We ran Boltzmann equation in the hybrid HSE06 on SnVO4 [No. 65] and found that its coherence fraction κ_C/κ_L at 300 K (HSE06, BTE) is 2.35 % and its mean relative phonon linewidth at 300 K (HSE06) is 2.2 %.